Simulation summary

Al(CH3) adsorbed on Al/Cu-terminated θ-CuAl2(101) | rev-vdW-DF2 | shortest adsorbate-to-substrate Al–Cu bond distance 2.52 Å | shortest Al-Al bond length at the adsorbate/surface interface 2.77 Å | d(Al–C) in the adsorbate 1.98 Å | d(C–H) in the adsorbate 1.10 Å
bare (110) face of In0.5Ga0.5As, O atom (bonded to C) of intact adsorbed CO, coverage 0.69 per nm² | HSE06 ΔSCF on r2SCAN+rVV10 geometries (remark: its lab check passed, but had no case like this; the alloy is an ordered stand-in; less sure, as electrons probably drifted into a level that the hole pulls down) | binding energy Eb of the oxygen 1s level with respect to the vacuum level of the surface without adsorbates (calibrated to one measured line) 539.37 eV
shorted MIM capacitor with a wurtzite Al0.67Sc0.33N(0001) dielectric and Mo(110) electrodes, 8 cation planes thick, ordered alloy with zigzag chains of the rarer cation, bcc Mo strained to fit the film, abrupt single-domain model, polarized from bottom to top, with one N vacancy in the outermost layer at the top interface, one per 83 Å², neutral cell, planes counted from the interface that the polarization points away from | r2SCAN+rVV10 (remark: not checked against measurements) | average cation Bader charge in cation layer 7 2.22 e | average cation Bader charge in cation layer 8 1.84 e
α-cristobalite SiO2(101) with 4.9 single silanols per nm², reaction O-GaEt2* + O3 → O-GaEt(OOOEt)* (oxidant's insertion; following O-H* + GaEt3 → O-GaEt2* + C2H6; the grafted Ga is bonded to one O and one OH of the surface), 1.63 nm² cell | transition-state theory on ωB97M-V//r2SCAN+rVV10 (remark: not checked against measurements; a barrierless path may exist; a higher saddle may lie on the way; one determinant describes ozone poorly; the saddle covers only a later part of the step) | log10 of the rate constant in s⁻¹ from the start of the path at 100 °C 11.3 | log10 of the rate constant in s⁻¹ from the start of the path at 200 °C 11.5 | log10 of the rate constant in s⁻¹ from the start of the path at 300 °C 11.6 | log10 of the rate constant in s⁻¹ from the start of the path at 400 °C 11.6
bare Al(111), surface Al atom (bonded to 6 Al, and to N of the adsorbate; 0.5 Å above the adsorbate-free surface's top heavy atom) beside intact adsorbed SiH3(NMe2), coverage 0.91 per nm² | r2SCAN on r2SCAN+rVV10 geometries | net Bader charge of the aluminum atom in the ground state 0.50 e | net Bader charge of the core-ionized aluminum atom, core-hole charge included -0.65 e
Al2SiO5/GaN(0001), N atom (bonded to 1 Ge at 1.80 Å and 3 Ga at 2.00 to 2.08 Å; bonded to the added Ge; 1.5 Å into the GaN from the interface at the Ga face (0001) of GaN) at a Ga dangling bond (backed by three N) with Ge in place of the Ga (charge +2; 1.3 Å into the GaN from the interface at the Ga face (0001) of GaN) in a stack | HSE06 ΔSCF (remark: atoms' shifts narrowly missed their lab check; one small model of the interface) | N 1s CLS vs. the same atom with the defect absent 1.95 eV
the second intermediate in the aqueous cleavage of the Zr-O bond of ZrF3-OSi(OH)3 (a cluster model of a silicate of Zr) by HF2⁻, 3 further explicit waters, etchant at 1 mol/L, a path on which the metal first binds the new group; at this point: with the bond whole and a new group other than water on the metal | ωB97M-V/SMD//B3LYP-D4 | WBI(Zr–O_leaving) 0.65 | IAO atomic charge at the Zr centre 1.84 e | q_IAO(leaving O) -0.99 e
MoC (space group P-6m2), Fe on Mo's site | RPBE on r2SCAN geometries (remark: not checked against measurements) | heat of solution of iron (references: bulk Fe and bulk Mo) 1.70 eV
AlAs, vacancy-mediated In diffusion on the Al sublattice, path: the lowest for long-range travel, charge -3 | DFT-r2SCAN (remark: a rival form or path lies close; not checked against measurements) | migration volume (positive if pressure raises the barrier) -3.4 Å^3 | minimum ∂Em/∂ε_biax over orientations, (001) plane, tensile strain positive -43 meV/% | strain derivative of the migration barrier for biaxial strain in the (001) plane (tensile positive), maximum over orientations 117 meV/% | minimum strain derivative of the migration barrier over orientations, uniaxial stress along [110] (tensile strain positive) -22 meV/% | max. dE_m/dε over orientations (uniaxial stress ∥ [110], tensile ε > 0) 79 meV/%
RuO4/CoSi2(111), clean surface, Si-Co-Si trilayer termination, coverage 0.91 per nm², reacted: split into RuO3 (on Co and Si) and O (on Co and Si), 1 Ru-O bond opened | r2SCAN+rVV10 (remark: not checked against measurements; other products may be lower) | reactive chemisorption energy, gas-phase reference (negative = exothermic) -8.26 eV
near-interface Ga dangling bond with three N back-bonds at HfO2/GaN(0001), 0.7 Å into the GaN from interface 1, the Ga face, (0001), of GaN against HfO2, total charge 0, reaction: Ga• + NH3 → Ga-NH2 + H | DFT-HSE06 (remark: one path at one site in one model; the released atom ends up bonded, not free; the path may cross electronic states; an end point may not be fully relaxed; may include a change elsewhere in the stack; more than one step, with one saddle converged; not checked against measurements) | saddle-point energy relative to the neutral dangling bond and NH3 at infinite separation 1.20 eV
4H-SiC (space group #186), F_i–F_C, on the quasi-cubic site of C, net spin 1 μB at charge +1 and 0 μB at charge 0 | DFT-HSE06 (remark: such barriers missed their lab check, and real ones can be far lower) | classical electron capture barrier at charge +1 from the configuration coordinate diagram 0.14 eV | Marcus activation energy for electron capture by the defect in charge state +1 0.13 eV
β-Si3N4(0001) with 6.0 NH2 and 6.0 NH per nm², reaction N-H* + Nb(OEt)5 → N-Nb(OEt)4* + EtOH (first ligand exchange), 1.50 nm² cell | HSE06-D3(BJ)//r2SCAN+rVV10 (remark: not checked against measurements) | initial-state adsorption energy ΔE_ads (negative if energetically favourable) -1.37 eV | energy of reaction ΔEr (reactants and products both separated) -0.32 eV | reaction energy from separated reactants to separated products at the most favorable site found -0.40 eV | energy change on going from infinitely separated reactants to surface-bound products, before any desorb -0.73 eV | volatile by-product desorption energy 0.41 eV
InGaZnO4 (space group #10), Zn_Ga–W_In, Ga and Zn ordered in rows, charge 0, spin 1, on the In site with 6 O at a mean 2.19 Å, about Cs symmetry, nucleus: Ga with 5 O at 1.86 to 2.16 Å, 3.6 Å from the atom with the most spin | DFT-HSE06 (remark: sensitive to the k-mesh; rough, as it's sensitive to the k-mesh; the isotropic part lacks core polarization) | principal value of A(⁶⁹Ga) closest to zero 11.6 MHz | ⁶⁹Ga A-tensor eigenvalue of intermediate magnitude 11.6 MHz | principal value of A(⁶⁹Ga) with the greatest magnitude 13.5 MHz
HF-induced splitting of InCl2(H2O)-NHIn(OH)2(H2O) (InN model cluster) at its In–N bond with H3O⁺ as co-reactant under aqueous conditions, 3 further explicit waters, etchant at 1 mol/L, its parts already together, a path on which the metal first binds the new group | ωB97M-V/SMD//B3LYP-D4 (remark: this method missed its lab check; a structure keeps a stray imaginary mode; includes the metal's uptake of water; the metal may hold too few waters; forms with a further bridge, which can be much lower, were left out) | product-complex free energy at 25 °C, referenced to the free reactants -142.1 kJ/mol
bare W(110), reaction W(CO)6 → W(CO)5* + CO* (dissociative adsorption), 1.13 nm² cell | RPBE//r2SCAN+rVV10 (remark: not checked against measurements) | reaction energy relative to the separated reactants, product at the best site found -2.64 eV